* cubic CsO4Cl(001) surface (space group F-43m), film 4.0 angstroms in thickness: PBE0@PBE theoretical minimum direct band gap 7.858 eV
* tetragonal Ba2 Ca1 O1 Pb1 (space group P4/mmm): PBEsol E_f -1.43 eV/atom
* HfZrTi2N2 (space group Cmmm), (100) surface, 10.4 Å film: PBEsol theoretical energy band gap 0.00 eV
* rhombohedral Bi1 Sb1 Te3 (space group R3m), 2D sheet, number of layers: 2: PBE+D3(BJ) (remark: doubtful) valence band maximum below the vacuum level 4.88 eV
* As2PN5 (space group Cm): PBEsol atomic volume 10.6 Å³ per atom
* monoclinic ordered Cd0.25Hg0.75Se0.25Te0.75 (space group Cm): PBE E_f -0.24 eV/atom
* tetragonal In1 N4 Sc2 Y1(100) surface (space group I-4m2), film 9.3 angstroms in thickness: PW91 (remark: doubtful: it includes the strain energy of another functional's geometry) surface formation energy 0.94 J/m²
* 4H-metallic silver(0001) surface (space group P63/mmc), film 7.0 angstroms in thickness: PBE+D4 (remark: doubtful: the k-mesh, or the interpolation on it, may be too coarse) electronic density of states near the Fermi level (within about 0.2 eV) 0.303 states/eV per atom
* trigonal C1 Ge1 Si2(11-20) surface (space group P3m1), film 6.9 angstroms in thickness: optB88-vdW valence band maximum below the vacuum level 4.63 eV
* alpha-LiSiNO(100) surface, film 13.1 angstroms in thickness: PBE nearest-neighbor distance averaged over all atoms 1.709 Å, distance between the top and bottom atomic planes of the slab 11.52 Å, minimum atomic pair distance r_min 1.586 Å
* CoAg (space group P-6m2), (11-20) surface, 8.1 Å film: PBE net magnetization 0.87 Bohr magnetons per atom
* Ge5Si (space group R3), Ga substituting for Si (site 2 of 2), 1 in 4: RPBE (remark: doubtful: it includes the strain energy of another functional's geometry) substitution energy E_sub 0.01 eV
* triclinic ordered In0.75Ga0.25Te(010) surface (space group P-1), film 20.9 angstroms in thickness: r²SCAN theoretical energy band gap 0.00 eV
* rhombohedral ordered LaIn0.5Ga0.5O3 (space group R-3): SevenNet-0 (machine-learned potential) Γ-point frequency of the computational cell's topmost phonon branch 625.2 cm^-1
* Lu2S3 (space group R-3c), (0001) surface, 6.0 Å film: PBE (remark: doubtful: it includes the strain energy of another functional's geometry) surface formation energy 0.94 J/m²
* HfZrN2 (space group P-6m2): MACE-MPA-0 (machine-learned potential) stiffness matrix element C44 126.8 GPa, Poisson's ratio from the Hill-averaged bulk and shear moduli 0.248, longitudinal wave velocity of the polycrystalline aggregate 6.589 km/s, shear sound speed (polycrystalline) 3.812 km/s, θ_D from the mean sound velocity 550.9 K
* fcc gold(111) surface, film 11.8 angstroms in thickness: LDA (VWN) electronic density of states near the Fermi level (within about 0.2 eV) 0.308 states/eV per atom
* orthorhombic Cu1 Hg1 I4 Na1 (space group P222): PBE lattice constant a 6.371 Å, unit cell dimension b 6.370 Å, c 7.165 Å, mass per unit volume 4.538 g/cm³, nearest-neighbor distance averaged over all atoms 2.738 Å, average nearest-neighbor distance around Na (CN = 4) 3.093 Å
* monoclinic ordered Ge0.5Si0.5O2 (space group P21): PBE (remark: doubtful) nearest-neighbor distance averaged over all atoms 1.671 Å, average nearest-neighbor distance around Ge (CN = 4) 1.760 Å
* wurtzite cadmium(II) telluride (space group P63mc): PBE (remark: doubtful: it includes the strain energy of another functional's geometry) E_f -0.43 eV/atom [measured: CdTe (zincblende, F-43m): formation enthalpy = -22.1 kcal/mol]
* Br6 Cd2 Pb1, 2D sheet: r²SCAN average in-plane Young's modulus Y_2D 22.16 N/m
* monoclinic Mg5 O6 Zn1(100) surface (space group C2/m), film 12.7 angstroms in thickness: r²SCAN electron affinity 1.39 eV
* orthorhombic Ti1 W7 (space group Cmmm), tantalum-on-tungsten substitution (site 1 of 4), 3.57% Ta doping: r²SCAN electronic density of states near the Fermi level (within about 0.4 eV) 0.548 states/eV per atom
* Ge2SiC (space group P3m1), neutral Ge vacancy (next to 3 Ge and 1 Si), 32-atom cell, from the pure elements: PET-OMAD-S (machine-learned potential) formation enthalpy -0.62 eV
* monoclinic Hf1 Pt1 S2 Se2 (space group Pm), 2D sheet, 1L nanosheet: LDA directionally averaged hole effective mass (harmonic mean) 0.283 mₑ
* monoclinic Fe2 Ni3 O8 Ti1 (space group C2/m): PBEsol (remark: doubtful) net magnetization 0.29 Bohr magnetons per atom [measured: Ni1.5FeTi0.5O4 (alloy, spinel, Fd-3m): saturation moment per atom = 0.207 μB (from measurements above 20 K)]
* orthorhombic ordered AlP0.4As0.4Sb0.2 (space group Imm2): PBEsol E_f -0.39 eV/atom
* orthorhombic C1 Si3 Sn2 (space group Imm2): r²SCAN electronic density of states near the Fermi level (within about 0.4 eV) 0.149 states/eV per atom
* rhombohedral ordered In0.8Al0.2Sb (space group R3m): PBEsol G_Hill 21.26 GPa, VRH Young's modulus 55.02 GPa, stiffness matrix element C11 76.00 GPa, stiffness matrix element C12 31.84 GPa, stiffness matrix element C13 25.35 GPa, stiffness matrix element C33 83.48 GPa
* rhombohedral Al1 In1 O3 (space group R32), lead-on-aluminum substitution, 1-in-8 replacement: PBEsol net spin magnetisation per cell 0.926 Bohr magnetons, max. atomic spin moment m_s 0.212 Bohr magnetons
* orthorhombic S2 Se1 Zn3(010) surface (space group Imm2), film 11.6 angstroms in thickness: r²SCAN surface formation energy 0.54 J/m²
* tetragonal As1 Nb1 Si1(100) surface (space group P4/nmm), film 6.9 angstroms in thickness: PBEsol electronic density of states near the Fermi level (within about 0.2 eV) 0.607 states/eV per atom